First-principles data

| formula | space group | functional | remark | result |
|---|---|---|---|---|
| SeOF2 | No. 29 | r²SCAN+rVV10 | - | hole self-trapping energy 0.61 eV; depth of the self-trapped hole's level 2.42 eV; hole hopping barrier 0.309 eV |
| CuZn2AlSe4 | No. 121 | r²SCAN+rVV10 | no self-trapped carrier was found | hole self-trapping energy 0.00 eV |
| Ca2H3Br | No. 164 | r2SCAN meta-GGA | no self-trapped carrier was found | hole self-trapping energy 0.00 eV |
| ThOS | No. 129 | r2SCAN meta-GGA | no self-trapped carrier was found | hole self-trapping energy 0.00 eV |
| C4N5S3 | No. 14 | r²SCAN+rVV10 | no self-trapped carrier was found | hole self-trapping energy 0.00 eV |
| GaAlTe2 | No. 187 | r²SCAN+rVV10 | no self-trapped carrier was found | hole self-trapping energy 0.00 eV |
| Zn2Si2AsP3 | No. 5 | r2SCAN meta-GGA | no self-trapped carrier was found | hole self-trapping energy 0.00 eV |
| Ba2PBr | No. 166 | r2SCAN meta-GGA | - | hole self-trapping energy 0.26 eV; depth of the self-trapped hole's level 0.61 eV |